Computed values

Compound; System; Method; Remark; Result
rutile TiO2/HfO2 (101) superlattice; bilayer period of 3 + 1 cation planes, zero-stress P21/c phase, directions indexed as in ideal rutile; r²SCAN+rVV10; "not checked against measurements; the rutile cell can't hold a distortion that may lower it"; "a 4.636 angstrom; b-axis lattice constant 4.653 angstrom; lattice parameter c 3.021 angstrom; volume per formula unit 32.58 Å3; largest departure of a unit-cell angle from 90° 0.2 degrees"
(Sc, P) co-doped monoclinic Hf0.5Zr0.5O2 (P21/c) with 9.38% Sc and 9.38% P on the cation sites; 0 GPa, Hf13Zr13Sc3P3O64 quasirandom supercell, single configuration; PBEsol; -; "⟨ε^S⟩, static relative permittivity 18.8; lowest eigenvalue of the clamped static dielectric tensor 15.8; ε_2^S (static, ε_1^S ≤ ε_2^S ≤ ε_3^S, principal values) 17.5; largest principal low-frequency dielectric constant, clamped (fixed strain) 23.1"